DFT results

crystal & space group & functional & formation energy [eV atom⁻¹] \\
\hline
monoclinic B3Nb2Rh2 & C2/m, No. 12 & r²SCAN & -0.6 \\
BiBeNiO4 & Pnma & r2SCAN+U & -1.6 \\
monoclinic IrLi5MgNi2O10Sc & C2, No. 5 & r²SCAN & -2.0 \\
triclinic Ag2HfO5Ti & P1, No. 1 & r²SCAN & -2.3 \\
trigonal AlO6SbSi & P312, No. 149 & r2SCAN+rVV10 & -2.5 \\
TiGeNbTe4 & Cm & r2SCAN+rVV10 & -0.4 \\
tetragonal AlAs2Cl2Cu9Li4 & P4mm, No. 99 & r²SCAN & -0.6 \\
tetragonal NiO4Sr2 & I4/mmm, No. 139 & r²SCAN & -2.2 \\
monoclinic Mo4Te3 & P21/m, No. 11 & r2SCAN+rVV10 & -0.2 \\
cubic Mn3NZr3 & Fd-3m, No. 227 & r²SCAN & -0.7 \\
tetragonal CuLaSiTa & P4/nmm, No. 129 & r²SCAN & -0.2 \\
monoclinic GeMgN5Sc3 & P2/m, No. 10 & r²SCAN & -1.5 \\
Rh2ZrS5 & P-1 & r2SCAN+rVV10 & -0.9 \\
hexagonal Mn3NiY2 & P63/mmc, No. 194 & r²SCAN & -0.1 \\
Bi2CuCoO6 & Cm & r2SCAN+U+rVV10 & -1.1 \\
monoclinic CuNi2Si2 & P21/m, No. 11 & r²SCAN & -0.3 \\